Calculated properties

Calculations on sodium at an interstitial site (Na_i) in GeAsSe [Pnna] (under the most favourable growth conditions for the dopant, Δμ_Na = -1.97 eV relative to the elemental phase) with r2SCAN+rVV10 with HSE06 band edges (remark: a lower state may be missing; not checked against measurements) yield an E_form at the VBM (q = +1) of -0.39 eV and a ΔHf (EF = E_VBM + Eg/2) of 0.75 eV.
Calculations on the transition state of the gas-phase reaction Ru(C6H6) + C6H5OH → RuH(OC6H5)(C6H6) (triplet path; second reactant: a molecular model of a phenolic hydroxyl; surface modeled: an oxidised carbon mask, or a resist) with ωB97X-D3(BJ) (remark: another of the model's groups binds in the highest saddle, which may lie too low) yield an interatomic distance R(H-O) of the cleaving bond of 1.47 Å, an order of the breaking hydrogen-oxygen bond from Mayer analysis of 0.28, an incipient Ru–H bond distance of 1.70 Å, a Mayer bond order of the developing ruthenium–hydrogen bond of 0.63, an incipient Ru–O bond distance of 2.59 Å and a Mayer bond order of the developing ruthenium–oxygen bond of 0.19.